| Formula | Symmetry | System | Theory | Remark | Result |
|---|---|---|---|---|---|
| tetragonal strontium titanate | - | Tc-for-Ti substitution (Tc(Ti)), Q = +1, S = 1, ~C1 | r²SCAN on HSE06 geometries | some of the distortion may be the host's own | total spin population on the O atoms 0.49 electrons; total spin population on the Sr atoms 0.01 electrons; total spin population on the Tc atoms 1.38 electrons; total spin population on the Ti atoms 0.12 electrons |
| monoclinic ZrO2 | P21/c | Ta on Zr's site next to Y on Zr's site, charge +1, spin 1/2, about C1 symmetry | PBEsol on HSE06 geometries | - | total spin population on the O atoms 1.05 electrons; total spin population on the Ta atoms 0.00 electrons; total spin population on the Y atoms 0.00 electrons; total spin population on the Zr atoms -0.05 electrons |
| wurtzite ZnO | P63mc | Pd on Zn's site, charge +2, spin 1, about C3v symmetry | r²SCAN on HSE06 geometries | - | total spin population on the O atoms 1.02 electrons; total spin population on the Pd atoms 0.88 electrons; total spin population on the Zn atoms 0.10 electrons |
| tetragonal rutile tin dioxide | - | vanadium-for-Sn substitution, charge 0, spin 1/2, about D2h symmetry | r²SCAN on HSE06 geometries | - | total spin population on the O atoms -0.04 electrons; total spin population on the Sn atoms 0.04 electrons; total spin population on the V atoms 1.01 electrons |
| α-quartz SiO2 | P3221 | S on O's site next to S on O's site, charge +1, spin 1/2, about C2 symmetry | r²SCAN on HSE06 geometries | - | total spin population on the O atoms 0.11 electrons; total spin population on the S atoms 0.87 electrons; total spin population on the Si atoms 0.02 electrons |
| anatase TiO2 | I41/amd | vanadium (V, which isn't a vacancy) on Ti's site, charge -1, spin 1, about C2v symmetry | PBEsol on HSE06 geometries | - | total spin population on the O atoms 0.04 electrons; total spin population on the Ti atoms 0.52 electrons; total spin population on the V atoms 1.44 electrons |